{"formula": "intergranular silicon diffusion along the Σ3(112)[1-10] symmetrical tilt boundary in fcc aluminum", "xc": "DFT (r2SCAN)", "remark": "this method missed its lab check", "migration energy of the Si–vacancy pair on Al sites along [1-10] [eV]": 0.57, "migration energy of the Si–vacancy pair on Al sites along [11-1] [eV]": 0.67, "activation energy for migration of the Si interstitial or interstitialcy along [1-10] [eV]": 0.48, "activation energy for migration of the Si interstitial or interstitialcy along [11-1] [eV]": 0.97}